Computed values

formula, space group, case, method, remark, result
diamond cubic Si, Fd-3m, "interstitial Y, charge 0, spin 3/2, about Td symmetry, nucleus: Si with 4 Si at 2.35 Å, 5.97 Å from the atom with the most spin, mean of 12 alike", PBEsol on HSE06 geometries, the ground state is unsure; probably depends on the cell's size, integrated spin magnetization in the atom's Voronoi volume 0.011 electrons
amorphous form of InGaZnO₄, -, "defect-free, melt-quenched sample 3", LAK ΔSCF on r2SCAN geometries, such values missed their lab check; a learned potential made the glass, change in mean BE(O 1s) − mean BE(In 3d) vs. crystalline In₂O₃ 0.15 eV; change in the average O 1s − Ga 2p binding energy difference relative to crystalline β-Ga₂O₃ -0.24 eV; change in mean BE(O 1s) − mean BE(Zn 2p) vs. crystalline ZnO -0.27 eV
Ru self-diffusion along the coincidence interface of Ru(0001) with two sheets of graphene, -, graphene strained by -1% and -1% to fit a 13:16 surface-cell match at 13.9° rotation, rev-vdW-DF2, the same calculation in r2SCAN missed its lab check; an idealized interface; not relaxed in its magnetic state, Ru vacancy migration energy along [2-1-10] 1.91 eV; Ru vacancy migration energy along [01-10] 1.91 eV
"hydroxylated α-cristobalite SiO₂(101) (single silanols, 4.9 OH/nm²)", -, "C atom (bonded to 3 H and C; one of 6 alike) of intact adsorbed Al(iBu)3, adsorbed at a surface density of 0.61 × 10¹⁴ per cm²", HSE06 ΔSCF on r2SCAN+rVV10 geometries, not checked against measurements, core-level C 1s binding-energy shift (relative to C bonded to 3 H and C in gaseous Al(iBu)3) -0.51 eV
the reaction CHOH* → CH* + OH* on Ru(10-15), -, -, r2SCAN+rVV10//rev-vdW-DF2, not checked against measurements, ΔEr (each adsorbed species calculated separately) -1.65 eV
WSi2, I4/mmm, Co on Si's site, RPBE on r2SCAN geometries, not checked against measurements; may not be converged with the cell's size; the lone guest isn't fully relaxed, "Co impurity formation energy, referenced to bulk Co and bulk Si 1.71 eV"
"NH₂/NH-terminated β-Si₃N₄(0001) (6.0 and 6.0 nm⁻², respectively)", -, "etch step (*N)2(*NH)Si(NH2) + HF(g) + HF(g) → (*N)2(*NH)SiF + HF(g) + NH3(g) (HF replacing NH2, with a second HF as the proton's relay), lateral cell area of 1.50 nm²", RPBE//r2SCAN+rVV10, not checked against measurements, "energy of reaction between the separated reactants and the separated products -1.14 eV; reaction energy from the separated reactants to the adsorbed products, before desorption -1.37 eV; desorption energy of the two gaseous products together 0.22 eV"
bare Mo(110), -, "reaction C4H9S* → C4H9* + S* at a full inhibitor layer of butanethiol (bound by BuSH → C4H9S* + ½ H2; 5.9 per nm²), 1.54 nm² cell", transition-state theory on rev-vdW-DF2//r2SCAN+rVV10, r2SCAN+rVV10 missed its lab check on layers' densities and losses; a structure isn't fully relaxed; the products may lie far above their lowest places, "log kb (base 10, backward reaction, s⁻¹) at 250 °C 6.1"